Simulation summary

When a rhombohedral Zn4SSe2Te(11-20) slab in R3m (8.0 Å slab) is calculated with r2SCAN, the electron affinity (EA) is 3.46 eV.